formula & case & functional & remark & result \\
\hline
O substituting for one Co atom at a depth of 3.0 Å in Co/Si-terminated CoSi(100) & O relaxes off the site & rev-vdW-DF2 & run without spin, though it may be magnetic & Δz of O from the topmost clean-surface atoms (positive outward) -1.96 Å; O off-centering distance 1.21 Å; O–Si NN distance 1.77 Å; O–Co NN distance 1.95 Å; Bader effective charge of O -1.51 e; maximal displacement magnitude among host atoms 0.23 Å \\
O in place of one Si atom 2.5 Å below the Si-terminated tetragonal WSi2(112) surface & - & rev-vdW-DF2 & metastable, as a structure with a displaced host atom lies over 1 eV lower & Δz of O from the topmost clean-surface atoms (positive outward) -2.96 Å; O off-centering distance 0.46 Å; O–W NN distance 2.07 Å; O–Si NN distance 2.40 Å; Bader effective charge of O -1.04 e; maximal displacement magnitude among host atoms 0.43 Å \\